DFT results

GaP, defect pair of a gallium-site vacancy and substitutional silicon on the gallium site, charge -1, spin 1/2, about C1 symmetry, nucleus: P with 4 Ga at 2.36 to 2.40 Å, 3.84 Å from the atom with the most spin by hybrid DFT (HSE06) (remark: the isotropic part lacks core polarization) -> ³¹P HFC Axx (principal value of smallest magnitude) 25.0 MHz, ³¹P A-tensor principal component of second-largest magnitude 26.1 MHz, largest-magnitude eigenvalue of A(³¹P) 77.1 MHz
otherwise H-covered InN(0001)-2×2 with N adatoms, reaction OH* + H* → H2O(g) (recombinative desorption) at an adatom and the nearest rest atom (N-H and In-OH), 1.30 nm² cell by HSE06-D3(BJ)//r2SCAN+rVV10 (remark: not checked against measurements; a structure isn't fully relaxed) -> energy change of reaction, final state = separated products 3.20 eV, E_des of the gaseous product 0.78 eV
monoclinic HfO2 (space group No. 14), defect pair of substitutional silicon on the hafnium site and substitutional silicon on the hafnium site, spin state with total moment 0 μB for defect charge -2 and 1 μB for defect charge -3, metastable form of the defect at charge -2 by DFT (r2SCAN) (remark: a lower electronic state was found; one charge is never the lowest (negative U); the pair isn't bound at some charges; one vibration describes it poorly; one charge would lose its carrier to a band; such values missed their lab check) -> S (q = -2, from the q = -3 geometry) 36, effective phonon frequency ħΩ for charge state -2 in the -2/-3 configuration coordinate diagram 46 meV, effective phonon frequency ħΩ for charge state -3 in the -2/-3 configuration coordinate diagram 27 meV
cleavage of the Ge–O bond by aqueous OH⁻ in the Ge(OH)-OGeOH cluster model of GeO, plus 3 explicit H2O, etchant conc. 1 M, proceeding associatively by LC-ωPBE-D3(BJ)/SMD//B3LYP-D4 (remark: this method missed its lab check) -> effective activation Gibbs energy at 25 °C (maximum rise above the lowest preceding minimum, reactants included) 75.0 kJ/mol, common logarithm of the transition-state theory (TST) rate per bond per second in 1 molar etchant at 25 °C -0.3
adsorbate-free Ru (0001) facet, surface Ru atom (bonded to 9 Ru, and to O of the adsorbate; level with the adsorbate-free surface's top heavy atom; one of 2 alike) beside intact adsorbed Si(nPr)(OMe)3, coverage = 0.63/nm2 by r2SCAN+rVV10 -> shortest Ru–Ru bond length 2.60 Å, largest bond length d(Ru–Ru) 2.74 Å, ruthenium–oxygen bond distance to the adsorbate 2.26 Å
bare GaN (10-10) substrate, C atom (bonded to O and Mo, and to N of the surface) of intact adsorbed Mo(CO)6, coverage = 1.01/nm2 by PBEsol ΔSCF on r2SCAN+rVV10 geometries (remark: not checked against measurements; less sure, as electrons probably drifted into a level that the hole pulls down) -> C 1s binding energy shift referenced to the C bonded to O and Mo in gas-phase hexacarbonylmolybdenum -1.62 eV
Al(100) slab, initially bare, with Br surface coverage of 9.4 atoms per square nanometre, removal of one surface atom as AlBr2(g), surface area of 1.27 nm² per cell by rev-vdW-DF2//r2SCAN+rVV10 (remark: not checked against measurements; a rebuilt layer, which a real surface needn't reach; an upper bound) -> removal energy of the most easily removed site found, with surface species providing any ligands 2.01 eV
bare NiAl(110), C atom (bonded to 2 C and O) of intact adsorbed phenol, coverage 1.08 per nm² by RPBE ΔSCF on r2SCAN+rVV10 geometries (remark: not checked against measurements) -> core-level C 1s binding-energy shift (relative to C bonded to O and 2 C in gaseous phenol, after adding the adsorbate-free surface's work function) -1.04 eV